Simulation summary

Calculations on the gas-phase dissociative ionization e⁻ + GeH3(iPr) → GeH3⁺ + iPr + 2 e⁻ with CCSD(T)//ωB97X-D3(BJ) (remark: not checked against measurements) yield a thermodynamic threshold energy at 0 K of 11.05 eV.
With transition-state theory on rev-vdW-DF2//r2SCAN+rVV10, we obtain for the reaction WF6 → WF5* + F* at a full inhibitor layer of (dimethylamino)trimethylsilane (bound by SiMe3(NMe2) + H* → SiC3H9* + C2H7N; 2.8 per nm²) on amorphous SiO$_2$ surface with an OH density of 4.1 nm⁻² (1.45 nm² slab cell, gas phase at 10 Pa) (remark: not checked against measurements; from a constrained structure, not a true saddle; includes a rearrangement of the surface; one patch of a glass that a learned potential made; the slab has a lower form; with estimated vibrations) a base-10 logarithm of the unimolecular rate constant from the adsorbed state in s⁻¹ at 400 °C of 2.8.
With B3LYP-D4/C-PCM with no outer waters, we obtain for Co(C$_2$H$_7$NO)(H$_2$O)$_4$²⁺ (aq) (octahedral, quartet, ligand bound by 1 alcohol OH and 1 amine N, protonated at coordinated alcohol O; ligand, in any protonation state: ethanolamine) a bond length d(Co–N) to the amine donor of 2.117 Å, a bond length from Co to the ligand's alcohol OH of 2.157 Å, a shortest Co–O(water) distance of 2.124 Å and a Co–H2O bond length (max) of 2.148 Å.
Calculations on Ge(100)-(2×1) with one Cl on each dimer atom and adsorbed H$_2$O (molecularly adsorbed at 0.78 per nm²) with r2SCAN+rVV10 yield a min. d(H···Cl), H-bond with the adsorbed molecule's O-H as the donor of 2.38 Å and a largest O-H bond length change, adsorbed minus free molecule of 0.009 Å.
With transition-state theory on HSE06-D3(BJ)//r2SCAN+rVV10, we obtain for the reaction F* + H* → HF(g) (recombinative desorption) at an atom of a step's edge and a top atom bonded to it (C-F and Si-H) on stepped (0001) surface of 4H-SiC (bilayer step height), all other surface sites capped by H (2.62 nm² surface cell) (remark: r2SCAN+rVV10 missed its lab check on barriers) a decadic logarithm of the kinetic constant for passing over the barrier, k in s⁻¹, at 1100 °C of 1.8, a decadic logarithm of the kinetic constant for passing over the barrier, k in s⁻¹, at 1350 °C of 3.7 and a decadic logarithm of the kinetic constant for passing over the barrier, k in s⁻¹, at 1600 °C of 5.1.
With HSE06 ΔSCF on r2SCAN+rVV10 geometries, we obtain for a surface O atom (bonded to 2 Zn, and to Al of the adsorbate; 0.1 Å below the adsorbate-free surface's top heavy atom) beside the adsorbed product of the step O-AlMeCl* + H2O → O-AlCl(OH)* + CH4 (earlier: AlMe2Cl monomer binds at O-H and loses Me as CH4) on OH-terminated amorphous InGaZnO$_4$ (6.9 OH nm⁻²) (surface coverage 0.86 nm⁻²) (remark: its lab check passed, but had no case like this; one small patch, and a learned potential made the glass; the surface is metastable, as it has a lower form; the product may have lower forms) an O 1s core-electron binding energy (CEBE) from the adsorbate-free substrate's vacuum level on a scale anchored to one measured line of 535.03 eV and an O 1s core-level shift with respect to the substrate line of 0.50 eV.
With r2SCAN ΔSCF on HSE06 geometries, we obtain for the mean line of the regular Hf atoms inside the orthorhombic Hf0.5Zr0.5O2 in a stack of orthorhombic Hf$_{0.5}$Zr$_{0.5}$O$_2$(100)/amorphous Al$_2$O$_3$ stack (remark: one small model of the interface; the alloy is an ordered stand-in) a difference of the Hf 4f binding energy from that of gaseous HfF4 (the solid's counted from the valence band maximum of orthorhombic Hf0.5Zr0.5O2, and the gas's from the vacuum level) of -10.84 eV.
With HISS, we obtain for N occupying the oxygen site in amorphous 3:2:1 In-Ga-Zn oxide (nearest neighbors of the original O atom: Ga (1.91 Å), In (2.17 Å), In (2.21 Å), Zn (2.24 Å)) (remark: a learned potential made the glass; not checked against measurements, and a related check on crystals missed; one site in one model) an energy change on filling the oxygen vacancy from ½N$_2$ (charge 0 before and -1 after, Fermi level at the conduction band edge, negative if favourable) of -0.83 eV and an energy change on filling the oxygen vacancy from ½N$_2$ (charge +2 before and -1 after, Fermi level at the conduction band edge, negative if favourable) of -0.72 eV.
With HSE06 on r2SCAN+rVV10 geometries, we obtain for C on the N site at the 180° domain boundary on the (11$\bar{2}$0) plane in wurtzite AlN (armchair inversion domain boundary, defect charge state -1, one defect per 107 Å² of wall area, wall kept planar as it moves) (remark: not checked against measurements; uncorrected for its images' field, which can attract the wall) a barrier to the wall stepping through the defect in the more favorable direction of 1.861 eV, an activation energy for the domain wall to step through the defect (harder direction) of 1.861 eV, an overall migration barrier of the domain wall past the defect in the easier direction of 2.065 eV and a highest overall energy barrier for domain-wall motion past the defect in the harder direction of 2.065 eV.
Calculations on the water-solvated [MoCl$_2$(OH)(H$_2$O)$_3$] complex (geometry: octahedral, multiplicity: 4) with ωB97M-V/SMD//B3LYP-D4 with no outer waters yield an E$_{HOMO}$ of -8.005 eV, an energy of the lowest unoccupied molecular orbital (which may be diffuse) of 0.485 eV, a solvation free energy (continuum model) of -175.7 kJ mol⁻¹ and a net dipole moment of 10.51 D.
Calculations on an In atom (bonded to 6 O; 3.64 Å from the defect) at interstitial H (charge -1; as a hydroxyl; nearest metals Ga at 2.4 Å, In at 2.6 Å, In at 2.7 Å, In at 2.8 Å and In at 3.2 Å) in In-Ga-Zn oxide (amorphous, 4:1:1 metal atomic ratio) with DFT-r2SCAN (remark: not checked against measurements; a learned potential made the glass; metals trap two of the electrons, and in HSE06 such forms are almost never as stable as charge +1; includes a lasting rearrangement of the glass; without the cell's charged background, about 0.2 eV higher per unit of positive charge; with the core hole its sign may differ) yield a ΔE$_B$(In 1s, initial state) with respect to the pristine-film In average of -0.31 eV and an In 1s BE shift (initial state only, same atom, defective minus pristine) of -0.11 eV.
With ωB97M-V/SMD//B3LYP-D4 with no outer waters, we obtain for the aqueous [Cu(OH)3(H2O)]⁻ ion (square planar, doublet) an E$_{HOMO}$ of -8.860 eV, an energy of the lowest unoccupied molecular orbital (which may be diffuse) of 0.600 eV, a solvation free energy (continuum model) of -347.3 kJ mol⁻¹ and an electric dipole moment with respect to the center of mass of 5.60 D.
With r2SCAN+rVV10 on rescaled rev-vdW-DF2 geometries, we obtain for interstitially dissolved C in the subsurface region of CoSi(100) terminated by Co and Si (C in its lowest-energy position at 2.15–4.3 Å depth, 1.3 atoms nm⁻²) (remark: the same calculation in rev-vdW-DF2 missed its lab check on pure metals; the slab may have a lower magnetic state; the clean slab may be magnetic) an absorption energy E$_{abs}$ (C from gaseous CH$_4$ minus 2 H$_2$, negative values exothermic) of 5.22 eV.
Calculations on the reaction H2O(g) → OH* + H* (dissociative adsorption) at the two atoms of one dimer (bare Si and bare Si) on Si(001) 2x1 (rest of the surface covered with Cl) (2.36 nm² supercell) with transition-state theory on HSE06-D3(BJ)//r2SCAN+rVV10 with a ωB97M-V cluster correction (remark: r2SCAN+rVV10 missed its lab check on barriers) yield a log10 of the rate constant (s⁻¹) for reaction from the adsorbed state at 400 °C of 9.3, a log10 of the rate constant (s⁻¹) for reaction from the adsorbed state at 600 °C of 10.1, a log10 of the rate constant (s⁻¹) for reaction from the adsorbed state at 800 °C of 10.7 and a log10 of the rate constant (s⁻¹) for reaction from the adsorbed state at 1000 °C of 11.0.
Calculations on the reaction MnI(CO)3(g) + e⁻ → Mn(CO)3⁻(g) + I(g) with r2SCAN-D4//ωB97X-D3(BJ) (remark: not checked against measurements; the double hybrid and the other functionals disagree; a ground state's spin is unsure) yield a thermodynamic threshold energy at 0 K of 1.43 eV.
With DFT-r2SCAN, we obtain for Si on Al's site next to interstitial O in α-Al2O3 (R-3c) (in its lowest form at each charge) (remark: not checked against measurements) a P$_{min}$ (q = -1, E$_F$ at VBM), lowest principal value of the elastic dipole tensor P$_{ij}$ (P > 0 for expansion) of 0.4 eV, a middle of the three eigenvalues of the elastic dipole P, charge state q = -1, Fermi level pinned at the VBM, P > 0 for expansion of 16.5 eV and a highest elastic dipole principal value for the defect with charge -1, Fermi level at the top of the valence band (expansion positive) of 20.9 eV.
Calculations on the reaction H2* + Cl* → HCl* + H* on Al-terminated θ-CuAl2(001) with optB88-vdW//rev-vdW-DF2 (remark: the same calculation in rev-vdW-DF2 missed its lab check) yield an activation energy E$_a$ (reference: reactants adsorbed separately) of 1.56 eV.
With r2SCAN+rVV10//rev-vdW-DF2, we obtain for surface-bound CH$_3$F on silicon-terminated NbSi$_2$(10$\bar{1}$2) (remark: the same calculation in rev-vdW-DF2 missed its lab check on binding energies) an adsorption free energy in the harmonic approximation at 200 °C and 10 Pa of 0.75 eV, an adsorption free energy in the harmonic approximation at 300 °C and 10 Pa of 0.96 eV and an adsorption free energy in the harmonic approximation at 400 °C and 10 Pa of 1.16 eV.
Calculations on loss of one H atom from adsorbed SiHCl$_2$ to the surface, forming SiCl$_2$* and H*, on Si-terminated NiSi$_2$(111) with r2SCAN+rVV10//rev-vdW-DF2 (remark: the same calculation in rev-vdW-DF2 missed its lab check) yield a transition-state energy relative to the adsorbed reactant of 0.97 eV.
Calculations on the gas-phase ion-pair formation e⁻ + CuCl(PH3) → Cu(PH3)⁺ + Cl⁻ + e⁻ with ωB97M-V//ωB97X-D3(BJ) (remark: not checked against measurements) yield a thermodynamic threshold energy at 0 K of 7.15 eV.
Calculations on Ti$_5$P$_3$ (Pnma) with RPBE//rev-vdW-DF2 (remark: not checked against measurements) yield an enthalpy of formation at 298 K from solid Ti and black phosphorus (harmonic approximation) of -1.111 eV per atom.
With DFT-r2SCAN, we obtain for As on O's site in rutile SnO2 (P42/mnm) a Bader charge on As for defect charge state q = +5 of 1.75 e, a Bader charge on As for defect charge state q = +3 of 0.91 e, a Bader charge on As for defect charge state q = +1 of 0.06 e and a Bader charge on As for defect charge state q = 0 of -0.41 e.
Calculations on an In atom (bonded to 6 O; 3.83 Å from the defect) at an O vacancy (charge +2; the missing O was bonded to 3 In and 2 Zn; nearest metals Zn at 2.2 Å, In at 2.4 Å, In at 2.4 Å, Zn at 2.4 Å and In at 2.6 Å) in amorphous In-Zn-O with In:Zn = 1:2 with HSE06 on r2SCAN geometries (remark: such values missed their lab check, which had only other elements; a learned potential made the glass) yield a ¹¹⁵In NQCC (C_Q) of 70 MHz.
With RPBE//rev-vdW-DF2, we obtain for Si(CH3)2(N(C(CH3)(NCH(CH3)2))(CH(CH3)2)) adsorbed on Cu(111) (remark: the same calculation in rev-vdW-DF2 missed its lab check) an energy of formation from CH$_4$(g), NH$_3$(g), SiH$_4$(g) and H$_2$(g) of 10.24 eV.